Compound & Case & Theory & Remark & Core-level Cl 2p binding-energy shift (relative to interstitial Cl at charge +1) [eV] \\
\hline
diamond cubic silicon & pair made of chlorine at an interstitial site and a substitutional tellurium atom (Clᵢ–Te_Si), charge +1, atom: Cl with 1 Si at 2.07 Å and 1 Te at 2.73 Å, part of the defect & PBEsol ΔSCF on r²SCAN geometries & such values missed their lab check, which had only other elements; one k-point can split like atoms by about 0.3 eV & -1.08 \\